Calculated properties

formula  symmetry  case  method  remark  result  experimental value
K$_2$PbSeTe  P2$_1$/m  -  HSE06 hybrid DFT  -  calculated band gap E$_g$ 1.58 eV  -
LiNbO3-type magnesium titanium trioxide  R3c  Na at the Ti position, 1 of 8 replaced  WC  -  calculated largest eigenvalue gap in the neighborhood of the Fermi level 2.646 eV; calculated HOMO-LUMO energy gap ΔE$_{HL}$ 0.299 eV  undoped MgTiO3 (R-3): band gap 3.7 eV (298 K)
In$_5$GaP$_6$  C2  (100) surface, 6.2 Å thin film  HSE06 hybrid DFT  -  ionization potential (IP) 5.59 eV  -
ordered In$_{0.2}$Al$_{0.8}$P$_{0.8}$As$_{0.2}$  Imm2  (010) surface, 7.9 Å thin film  r2SCAN+D4  -  ionization potential (IP) 5.31 eV  -
Mn2Rh9Cu  P4/mmm  -  r2SCAN meta-GGA  -  electronic density of states near the Fermi level (within about 0.4 eV) 1.239 states/eV per atom; spin polarisation of the electronic states near the Fermi level 33.20 %; maximum local spin moment 3.812 μB  -
Mo$_2$GaB  P6$_3$/mmc  (11-20) surface, 6.2 Å thin film  DFT (PBEsol)  -  surface formation energy 3.06 J m-2  -
gamma-MoNi$_3$  -  (001) surface, 4.4 Å thin film  HSE06 hybrid DFT  -  electronic density of states near the Fermi level (within about 0.2 eV) 0.373 states/eV per atom  -
BaZn$_2$Sb$_2$  P4/nmm  (100) surface, 7.6 Å thin film  DFT (PBEsol)  -  WF 3.69 eV  -
MgCd$_2$Cl$_6$  C2/m  -  r2SCAN+D3(BJ)  -  cell volume per atom 24.0 Å^3/atom  -
P  Amm2  neutral P vacancy (site 3 of 4), 24-atom cell, from the pure elements  HSE06+D3(BJ)  doubtful: it includes the strain energy of another functional's geometry  energy of formation 2.19 eV  -
Ba3Nb2CrO9  P-3m1  -  DFT (PBEsol)  -  formation enthalpy -2.87 eV/atom  -
K$_2$BeGeCl$_6$  R3  -  DFT (PBEsol)  doubtful  cell length c 20.73 Å  -
La$_4$CuZn  P4/mmm  neutral antisite La on the Zn sublattice, 24-atom host supercell, chemical potentials taken from the elemental phases  rev-vdW-DF2  doubtful: it includes the strain energy of another functional's geometry  energy of formation 1.39 eV  -
ordered Mg$_{0.2}$Zn$_{0.8}$Sc  P4/mmm  -  r2SCAN meta-GGA  -  cell volume per atom 19.5 Å^3/atom  -
La5Zn2Sn  I4/mcm  neutral La interstitial, 32-atom cell, from the pure elements  MS-PBEl  doubtful: it includes the strain energy of another functional's geometry  energy of formation 0.98 eV  -
ZrS$_2$I$_2$  P-1  nanosheet, 1 ML  rVV10  -  formation enthalpy -1.15 eV/atom  -